Calculated properties

GGA-PBEsol gives rutile TiO<sub>2</sub> with 1 Be_Ti and 1 V_O per 16-f.u. cell (lowest-energy configuration in the search, zero-stress geometry, symmetry P1, a ≤ b along the parent rutile axes) (remark: the same calculation in PBEsol on the r2SCAN+rVV10 structure missed its lab check; the rutile cell is partly reconstructed; the rutile cell can't hold a distortion that may lower it) a high-frequency dielectric constant along a of 6.40, an ion-clamped dielectric constant along b of 6.45 and an ε<sub>∞</sub> along c of 7.63.
ωB97M-V//r²SCAN+rVV10 gives HCHO adsorbed on single-layer MoS<sub>2</sub> without a substrate (intact molecule, surface coverage 0.72 nm^-2) (remark: not checked against measurements) an E<sub>slab</sub>+ads − E<sub>slab</sub> − E<sub>ads</sub>,free of -0.20 eV.
RPBE on r²SCAN+rVV10 geometries predicts that Pb adatom on free-standing 1H-MoS<sub>2</sub> monolayer with a Mo monovacancy (remark: the same calculation in r2SCAN+rVV10 missed its lab check) has a −ΔE<sub>ads</sub> at the most stable site, relative to the free atom of 3.10 eV, a saddle-point energy for permeation relative to the free atom of -1.68 eV, a most favourable site energy, adatom on the perfect sheet taken as zero of -2.51 eV and a relative energy of the pass-through transition state (zero: adatom on pristine sheet) of -1.08 eV.
RPBE predicts that the point defect Pd<sub>Si</sub> in molybdenum disilicide (MoSi<sub>2</sub>) (space group No. 139) (remark: not checked against measurements) has an E<sub>f</sub> − E<sub>f</sub>,min for Pd sites, Mo-rich limit bounded by zero native defect formation energy of 0.00 eV, an E<sub>f</sub> − E<sub>f</sub>,min for Pd sites, Si-rich limit bounded by zero native defect formation energy of 4.61 eV and a formation energy above that of the most favorable Pd site, for chemical potentials at the middle of their allowed range of 0.59 eV.